DFT results

1. IrPt7 in Cmmm, neutral platinum vacancy defect (site 2 of 3), 32-atom host supercell: PBEsol density of states within about 0.4 eV of the Fermi energy 1.442 states/eV per atom
2. ZrNbCN in R3m, sulfur substituting for nitrogen, S doping level: 14.3%: PBEsol density of states within about 0.4 eV of the Fermi energy 0.340 states/eV per atom
3. rock-salt ZrN, niobium substituting for zirconium, Nb doping level: 25%: PBE density of states within about 0.4 eV of the Fermi energy 0.411 states/eV per atom
4. TaC in P6_3/mmc: BLYP density of states within about 0.4 eV of the Fermi energy 0.378 states/eV per atom